Calculated properties

Within r²SCAN-D4//ωB97X-D3(BJ), gaseous WF5(OtBu) (name: (tert-butoxo)pentafluorotungsten) (remark: not checked against measurements) is found to have a vertical ionization energy of 11.19 eV, a vertical electron affinity of 1.31 eV, an adiabatic electron affinity of 1.92 eV and an anion vertical detachment energy of 2.43 eV.
Mo(NH₂)(CO)₃* → Mo(CO)₃* + NH₂* on the Mo/N-terminated β-Mo₂N(001) surface was studied in r²SCAN+rVV10//rev-vdW-DF2 (remark: the same calculation in rev-vdW-DF2 missed its lab check), where its activation barrier from the adsorbed reactant equals 0.78 eV.
Within r²SCAN+rVV10//rev-vdW-DF2, RuCp(CO) adsorbed on Ru(10-15) (remark: the same calculation in rev-vdW-DF2 missed its lab check) is found to have a formation energy (against Ru(s), CH4(g), H2O(g) and H2(g)) of 4.76 eV.
Within PBE0-D3(BJ)//ωB97X-D3(BJ), the gas-phase ion-pair formation e⁻ + ZrEtCl3 → ZrCl3⁻ + C2H5⁺ + e⁻ (remark: not checked against measurements; a ground state's spin is unsure) is found to have a thermochemical threshold energy at 0 K of 9.62 eV.
Within rev-vdW-DF2, IrF₄ on Ir(211) (remark: some starts fell apart, so it may be short-lived) is found to have a shortest bond from adsorbate Ir to surface Ir of 2.33 Å, a shortest bond from adsorbate F to surface Ir of 2.21 Å and a longest Ir-F bond length within the adsorbate of 2.03 Å.
CrCp2 adsorbed on bare Cu(111) (coverage 1.14 per nm², intact) was studied in r²SCAN+rVV10, where its net Bader charge on the adsorbate equals 0.33 e, its work function change on adsorption equals -1.97 eV and its magnitude of the adsorbate's Hirshfeld spin moment equals 2.44 μB.
an isolated pair of neutral Cr and Mo atoms (lowest electronic state found, relative to the separate atoms) was studied in scalar-relativistic MP2 (remark: not checked against measurements), where its interaction energy (0.8 Å apart) equals 287.9 eV, its interaction energy (0.9 Å apart) equals 161.2 eV, its interaction energy (1 Å apart) equals 90.56 eV, its interaction energy (1.1 Å apart) equals 49.07 eV and its interaction energy (2 Å apart) equals -0.089 eV.
gas-phase formation of a rearranged SiH₃O⁺ ion via e⁻ + (SiH₃)₂O → SiH₃ + SiH₃O⁺ + 2e⁻ was studied in B2GP-PLYP-D3(BJ)//ωB97X-D3(BJ) (remark: not checked against measurements), where its thermochemical threshold energy at 0 K equals 11.63 eV.
the gas-phase reaction W(C6H6)(CO)3 → W(C6H6)(CO)2 + CO was studied in a collision-limit estimate on PBE0-D3(BJ) (remark: not checked against measurements; a ground state's spin is unsure), where its log10 of an upper bound on the high-pressure rate constant in s⁻¹ (200 °C) equals -11.3, its log10 of an upper bound on the high-pressure rate constant in s⁻¹ (300 °C) equals -6.2 and its log10 of an upper bound on the high-pressure rate constant in s⁻¹ (400 °C) equals -2.6.
Within r²SCAN+rVV10, α-cristobalite SiO₂(101) with 4.9 Si-CH₃ per nm² and adsorbed AlCl₃ (molecular adsorbate, areal density 0.61 nm⁻²) is found to have a deformation energy of the surface of 0.84 eV, a deformation energy of the adsorbate of 0.69 eV, an interaction energy of the deformed adsorbate and surface of -2.35 eV, a nonlocal dispersion term of the adsorption energy of -0.40 eV, a zero-point energy change on adsorption of 0.04 eV and a highest harmonic wavenumber of the adsorbate of 552 cm-1.
Mn single atom + 2 V_Se2 (adjacent columns) in free-standing 1H-WSe₂ monolayer (saddle-point geometry for through-sheet diffusion) was studied in r²SCAN+rVV10, where its distance from the sheet's mid-plane equals 0.18 Å, its Bader charge of Mn equals 0.38 e, its Hirshfeld moment of Mn equals 2.90 μB, its net spin moment equals 1 μB, its shortest Mn-W distance equals 2.30 Å and its shortest Mn-Se distance equals 2.63 Å.
F interstitial at the (011) twin boundary in MnP-type NiSi (one solute per 0.66 nm² of boundary area) was studied in r²SCAN (remark: not checked against measurements), where its segregation energy from an interstitial site in bulk NiSi (negative if bound) (most stable site) equals -0.55 eV.
the first transition state in the aqueous cleavage of the Si-O bond of Si(OH)2(O⁻)-OSiH3 (a cluster model of SiO2 in an alkali) by HF with H3O⁺ (3 further explicit waters, etchant at 1 mol/L, its parts already together, associative path; at this point: Si-F forms) was studied in ωB97M-V/SMD//B3LYP-D4, where its Si-O Wiberg bond order (bond to the leaving group) equals 0.67, its intrinsic atomic orbital charge on the central Si equals 1.92 e, its intrinsic atomic orbital charge on the leaving O equals -1.03 e and its Si-F Wiberg bond order (forming bond) equals 0.19.
Within scalar-relativistic r²SCAN, an isolated pair of neutral N and Ta atoms (lowest electronic state found, spin-unrestricted) is found to have a net number of unpaired spins (0.2 Å apart) of 0.00, a net number of unpaired spins (0.25 Å apart) of 0.00, a net number of unpaired spins (0.3 Å apart) of 0.00, a net number of unpaired spins (0.35 Å apart) of 0.00, a net number of unpaired spins (0.4 Å apart) of 0.00 and a net number of unpaired spins (0.45 Å apart) of 0.00.
Within r²SCAN+rVV10//rev-vdW-DF2, the elementary step Al(CH₃)₃F* + * → Al(CH₃)₃* + F* on RuAl(100) with Al termination (remark: this method puts whole depositions too far uphill) is found to have a reaction energy (each species adsorbed separately) of 0.34 eV.
the reaction MoHI3* → MoI3* + H* on Mo(110) was studied in r²SCAN+rVV10//rev-vdW-DF2 (remark: this method puts whole depositions too far uphill; a bond is so stretched that an adsorbate may be little more than its pieces), where its reaction energy (each species adsorbed separately) equals -0.15 eV.
B19 WIr (at the r2SCAN equilibrium geometry, lattice constants ordered b < a < c) was studied in GGA-PBEsol, where its product ρλ of resistivity and mean free path (constant mean free path, along a) equals 6.86 ×10⁻¹⁶ Ω m², its product ρλ of resistivity and mean free path (constant mean free path, along b) equals 6.87 ×10⁻¹⁶ Ω m², its product ρλ of resistivity and mean free path (constant mean free path, along c) equals 9.27 ×10⁻¹⁶ Ω m² and its product ρλ of resistivity and mean free path (constant mean free path, from the conductivity's mean over directions) equals 7.51 ×10⁻¹⁶ Ω m².
Within RPBE//rev-vdW-DF2, the Mo(CH₃NCH₂)* ⟶ Mo* + CH₃NCH₂* dissociation on the Si-terminated (112) facet of MoSi₂ (tetragonal phase) (remark: this method puts whole depositions too far uphill) is found to have a reaction energy (each species adsorbed separately) of 0.79 eV.
Within ωB97M-V without VV10//ωB97X-D3(BJ), gaseous Zr(OMe)4(NH3) (name: amminetetramethoxozirconium) is found to have a dipole moment of 1.38 D.
Within PBEsol + transition-state theory with r²SCAN vibrations, Al2Ti (Cmmm) (0.2 at.% excess Al, with the a axis shorter than b) (remark: the same calculation in r2SCAN missed its lab check on diffusion in compounds; a lower path may exist) is found to have a Arrhenius activation energy at 300 °C of the net-transport (not tracer) diffusivity of whole formula units (along c) of 3.39 eV, a log10 of the net-transport (not tracer) diffusivity of whole formula units in cm²/s at 100 °C (along c) of -48.4, a log10 of the net-transport (not tracer) diffusivity of whole formula units in cm²/s at 300 °C (along c) of -32.4 and a log10 of the net-transport (not tracer) diffusivity of whole formula units in cm²/s at 400 °C (along c) of -28.0.
Interstitial Fe at the intrinsic stacking fault on (111) in Ge (Fd-3m) (charge 0, relative to its lowest site in the bulk) was studied in PBEsol on rescaled r²SCAN geometries (VASP) (remark: not checked against measurements), where its site energy (1.6 Å from the fault's middle, beside 6 Ge) equals -0.168 eV.
A Ru-on-Zr substitution in monoclinic ZrO₂ (P2₁/c) (overall spin moment 2 μB when the defect charge is 0, 1 μB when it is -1) was studied in r²SCAN (remark: such barriers missed their lab check, and real ones can be far lower), where its Marcus capture barrier (electron capture at charge 0) equals 0.45 eV.
Within LAK on r²SCAN geometries, a Zn atom (neighbours O at 1.88, 1.94, 1.99 and 2.17 Å; nearest metal Zn at 2.91 Å; 2.65 Å from the defect) at an O vacancy (charge +2; the missing O was bonded to 2 Ga and 1 Zn; nearest metals Zn at 2.7 Å, Ga at 2.7 Å, Ga at 3.1 Å, Zn at 3.7 Å and Ga at 3.8 Å) in amorphous Ga-Zn oxide (Ga:Zn = 1:1) (remark: such values missed their lab check; a learned potential made the glass) is found to have a quadrupole coupling C_Q of ⁶⁷Zn of 28.9 MHz and a field-gradient asymmetry η of 0.51.
Within rev-vdW-DF2, the reaction H2O* + I* → HI* + OH* on Si-terminated MnP-type RhSi(011) (axes b < a < c) (remark: the saddle is mainly another motion than the bond's breaking) is found to have a O-H distance in the transition state (breaking bond) of 1.94 Å, a H-I distance in the transition state (forming bond) of 1.66 Å, a magnitude of the transition state's imaginary frequency (rigid slab) of 17 cm-1, a net Bader charge on the adsorbate in the transition state of -0.74 e and a zero-point correction to the forward barrier of -0.13 eV.
Within r²SCAN+rVV10//rev-vdW-DF2, H₂ adsorbed on the silicon-terminated (021) face of the C49 polymorph of TiSi₂ (a axis shortest, b axis longest) (remark: the same calculation in rev-vdW-DF2 missed its lab check) is found to have an adsorption energy (negative if bound) of -0.04 eV.
one nitrogen atom incorporated on the tungsten sublattice of tetragonal WSi₂ at 1.2 Å below the silicon-terminated (112) face (N does not stay on-site when relaxed) was studied in BEEF-vdW on rescaled rev-vdW-DF2 geometries (remark: the same calculation in rev-vdW-DF2 missed its lab check on pure metals), where its substitution energy (N taken from gaseous NH3 minus 3/2 H2, W returned to solid W) equals 2.49 eV and its segregation energy (from the like site 5.1 Å deep, negative if this site is favored) equals -2.25 eV.
A Zn atom (bonded to 4 O; 3.27 Å from the defect) at an O vacancy holding one H (charge -1; as H on metal; the missing O was bonded to 1 In, 1 Ga and 1 Zn; nearest metals Ga at 1.8 Å, Zn at 2.0 Å, In at 2.5 Å, Zn at 3.0 Å and Zn at 3.3 Å) in amorphous InGaZnO_x (In/Ga/Zn molar ratio 2/1/2) was studied in r²SCAN (remark: not checked against measurements; a learned potential made the glass; it may ionize in a larger cell; metals trap two of the electrons, and in HSE06 such forms are almost never as stable as charge +1; includes a lasting rearrangement of the glass; without the cell's charged background, about 0.2 eV higher per unit of positive charge; with the core hole its sign may differ), where its initial-state Zn 1s binding-energy shift (relative to its element's mean in the defect-free film) equals -0.70 eV and its initial-state Zn 1s binding-energy shift (relative to the same atom without the defect) equals -0.53 eV.
The reaction Br* + H* → HBr(g) (recombinative desorption) at two bonded surface atoms (Si-Br and C-H) on otherwise hydrogen-covered 4H-SiC(112̄0) (periodic surface cell, 1.07 nm²) was studied in transition-state theory on ωB97M-V//r²SCAN+rVV10 (remark: r2SCAN+rVV10 missed its lab check on barriers; the products lie above the transition state; the saddle may be that of another motion), where its log10 of the rate constant of crossing the barrier in s⁻¹ (1100 °C) equals 1.5, its log10 of the rate constant of crossing the barrier in s⁻¹ (1350 °C) equals 3.6 and its log10 of the rate constant of crossing the barrier in s⁻¹ (1600 °C) equals 5.1.
Interstitial N diffusion in Ni (path: the lowest for long-range travel) was studied in RPBE (remark: this method missed its lab check), where its lowest principal value of the saddle's elastic dipole less the ground state's orientation average (positive if it expands the crystal) equals -5.0 eV, its middle principal value of the saddle's elastic dipole less the ground state's orientation average (positive if it expands the crystal) equals 6.1 eV and its highest principal value of the saddle's elastic dipole less the ground state's orientation average (positive if it expands the crystal) equals 6.1 eV.
Within ωB97M-V//ωB97X-D3(BJ), the gas-phase release of a singly charged hydrogen cation from SiHClBr₂⁺ to form SiClBr₂ (remark: not checked against measurements) is found to have a dissociation energy at 0 K of 6.89 eV.
An O atom (bonded to 2 In and 1 Ga at 1.85 to 2.25 Å) in amorphous InGaZnO_x (In/Ga/Zn molar ratio 5/1/6) (pristine structure from quench run 1) was studied in HSE06 on r²SCAN geometries (remark: such values missed their lab check; a learned potential made the glass), where its quadrupole coupling C_Q of ¹⁷O equals 4.92 MHz.
the gas-phase oxygen transfer Ir(acac)(CO) + N2O → IrO(acac)(CO) + N2 (acac: acetylacetonate) was studied in transition-state theory with Eckart tunneling on PBE0-D3(BJ)//ωB97X-D3(BJ) (remark: the same calculation in ωB97M-V missed its lab check on rates; needs a change of spin, so may be far slower; strong spin-orbit coupling is left out), where its log10 of the rate constant in cm³ molecule⁻¹ s⁻¹ (100 °C, singlet path, high-pressure limit) equals -17.4, its log10 of the rate constant in cm³ molecule⁻¹ s⁻¹ (200 °C, singlet path, high-pressure limit) equals -16.7, its log10 of the rate constant in cm³ molecule⁻¹ s⁻¹ (300 °C, singlet path, high-pressure limit) equals -16.2 and its log10 of the rate constant in cm³ molecule⁻¹ s⁻¹ (400 °C, singlet path, high-pressure limit) equals -15.8.